First-principles data

DFT (r2SCAN) gives silicon substituting for hafnium together with added hydrogen near the amorphous HfO2/amorphous InGaZnO4 interface (within non-crystalline HfO2, 2.6 Å from interface no. 1) (remark: one site in one model; shallow levels aren't counted; includes a wider rearrangement of the stack; its depth differs with its charge) an equilibrium trap charge state with E_F at E_v of a-InGaZnO4 of 3 e and a stable charge state at the CBM of amorphous InGaZnO4 of 1 e.
HISS predicts that an O vacancy with 2 N in place of 2 O beside it near the interface of amorphous SiO2 on amorphous InGaZnO4 (1.6 Å into the amorphous SiO2 from interface 1) (remark: one site in one model; shallow levels aren't counted; includes a wider rearrangement of the stack; a more oxidized form may be more stable) has an equilibrium trap charge state with E_F at E_v of a-InGaZnO4 of 6 e and a stable charge state at the CBM of amorphous InGaZnO4 of 0.00 e.
TASK gives missing O atom with N added, near the boundary of amorphous Al2O3 on amorphous InGaZnO4 (within non-crystalline InGaZnO4, 1.6 Å from interface no. 2) (remark: one site in one model; shallow levels aren't counted; includes a wider rearrangement of the stack; a more oxidized form may be more stable) an equilibrium trap charge state with E_F at E_v of a-InGaZnO4 of 5 e.